First-principles data

CuInO3 [R3c] / r2SCAN+U / largest atomic moment 0.88 μB / magnetisation 0.00 T / lead of parallel spins over the best other order -176 meV per magnetic atom